DFT results

r2SCAN meta-GGA run on amorphous In-Ga mixed oxide with a molar In-to-Ga ratio of 2:1, O atom (bonded to 2 In and 1 Ga; to 2 In and 2 Ga without the defect; 2.08 Å from the defect) at an O vacancy with one H 2.6 Å away (charge -1; as H on metal; the missing O was bonded to 2 In and 1 Ga; the metals nearest to the vacant site are In at 1.4 Å, In at 1.9 Å, Ga at 2.2 Å, In at 3.4 Å and In at 3.4 Å) (remark: not checked against measurements; a learned potential made the glass; metals trap two of the electrons, and in HSE06 such forms are almost never as stable as charge +1; without the cell's charged background, about 0.2 eV higher per unit of positive charge; with the core hole its sign may differ) finished: initial-state ΔBE(O 1s) vs. the O mean in the defect-free film = -0.61 eV, O 1s binding energy shift without final-state effects, relative to the same atom in the absence of the defect = -0.10 eV
r2SCAN ΔSCF on r2SCAN+rVV10 geometries run on fluorinated wurtzite ZnO(10-10), with 11.9 F per nm², surface O atom (bonded to 2 Zn, and to B of the adsorbate; 1.8 Å below the adsorbate-free surface's top heavy atom) beside reacted B2H6 (rearranged), coverage 0.75 per nm² (remark: its lab check passed, but had no case like this; the surface is metastable, as it has a lower form; other products may be lower) finished: BE(O 1s) relative to E_vac of the surface prior to adsorption (single-line experimental calibration) = 537.68 eV, oxygen 1s core-electron binding energy shift (ΔCEBE) from the same level in the substrate = 0.51 eV, initial-state contribution to the substrate-referenced oxygen 1s binding-energy shift = -0.34 eV, final-state (screening) contribution to the O 1s binding energy shift from the substrate line = 0.85 eV